Calculated properties

Co3 Hf2 Mn1 in P6$_3$/mmc, Sc substitutional on Hf, on 1 of 12 sublattice sites / PBEsol+DMFT (remark: not the ground state) / maximum PM-phase persistent d-shell moment: 1.111 μ_B / instantaneous d-shell moment (maximum over sites): 2.305 μ_B
Mn2FeGa in Fm-3m, (110) surface, 8.2 Å film / PBEsol+DMFT / maximum PM-phase persistent d-shell moment: 3.366 μ_B / instantaneous d-shell moment (maximum over sites): 3.555 μ_B
MnAlB in C2/m, (010) surface, 5.8 Å film / PBEsol+DMFT / maximum PM-phase persistent d-shell moment: 2.608 μ_B / instantaneous d-shell moment (maximum over sites): 3.010 μ_B
KMnF4 in P21/c / PBEsol+DMFT / maximum PM-phase persistent d-shell moment: 3.926 μ_B / instantaneous d-shell moment (maximum over sites): 3.977 μ_B
Sr2CuF8 in C2/m / PBEsol+DMFT / maximum PM-phase persistent d-shell moment: 0.863 μ_B / instantaneous d-shell moment (maximum over sites): 1.270 μ_B
Cu1 O6 Ta2 in Immm, W substitutional on Ta, on 1 of 8 sublattice sites / PBEsol+DMFT / maximum PM-phase persistent d-shell moment: 0.826 μ_B / instantaneous d-shell moment (maximum over sites): 0.947 μ_B
Co1 P2 Sr1 V1 in I-4m2, (100) facet, 3.8-Å-thick slab / PBEsol+DMFT / maximum PM-phase persistent d-shell moment: 1.590 μ_B / instantaneous d-shell moment (maximum over sites): 2.314 μ_B
C1 Mg2 Rh6 in Fm-3m, (111) facet, 4.5-Å-thick slab / PBEsol+DMFT / maximum PM-phase persistent d-shell moment: 0.180 μ_B / instantaneous d-shell moment (maximum over sites): 1.227 μ_B / mass enhancement factor: 1.302